1. cubic Sc3InN(110) grown on MgCu2-type YPt2(110): r²SCAN+rVV10 ideal work of separation 3.07 J/m^2, shortest interfacial contact distance 2.61 Å, junction contact potential -1.51 eV